Simulation summary

La₂ZnAg₇ intermetallic (space group #38); DFT (PBEsol); calculated bandgap energy: 0.00 eV
V₈Mo intermetallic (space group #139), (101) surface, film 11.3 angstroms in thickness; hybrid DFT (HSE06); calculated bandgap energy: 0.00 eV
InCrS₃ (indium chromium sulfide) (space group #36); HSE12s; calculated bandgap energy: 1.78 eV
Ag₂In intermetallic, slab model of the (101) surface, ~8 Å thick ({610} of the parent cubic lattice), outermost In replaced by Au; DFT (PBEsol); calculated bandgap energy: 0.00 eV
NbRhPt3, (001) film, about 8 Å thick ({110} on the underlying tetragonal axes), with Ta for the outermost Nb; hybrid DFT (HSE06); calculated bandgap energy: 0.00 eV
Bi2SSeI2 (space group Pm), sheet, 1 layer; r2SCAN+rVV10; calculated bandgap energy: 1.94 eV
TiPdGe (titanium palladium germanide) (space group #187), (11-20) surface, film 8.5 angstroms in thickness; rMS-RPBEl; calculated bandgap energy: 0.00 eV
NbMoGe₄ (niobium molybdenum germanide) (space group #12), (100) surface, film 12.5 angstroms in thickness; HSE03; calculated bandgap energy: 0.00 eV
C7 Hf1 Si6 (space group #44); DFT (r2SCAN); calculated bandgap energy: 1.13 eV
Sc₅SnTe₅ (scandium tin telluride) (space group #12), (100) surface, film 18.4 angstroms in thickness; DFT (PBEsol); calculated bandgap energy: 0.00 eV
MnPdPtO₆ (manganese palladium platinum oxide) (space group #149); SCAN; calculated bandgap energy: 1.42 eV
Hf₂Mo₂C₃ (hafnium molybdenum carbide) (space group #12), (001) surface, film 15.6 angstroms in thickness; PBEsol+DMFT; calculated bandgap energy: 0.00 eV